formula	case	method	¹⁴N Fermi contact hyperfine constant [MHz]	axial part b of the ¹⁴N hyperfine interaction (A∥ = a_iso + 2b) [MHz]	¹⁴N quadrupole coupling constant e²qQ/h [MHz]	N↑ − N↓ in the atom's Voronoi cell [electrons]
AlN	zirconium-vacancy pair (Zr_Al–V_Al), charge -1, spin 1/2, about C1 symmetry, nucleus: N with 4 Al at 1.89 to 1.90 Å, 2.89 Å from the atom with the most spin, the higher in isotropic coupling's size of 2 such	PBEsol on HSE06 geometries	3.39	2.16	-0.04	0.040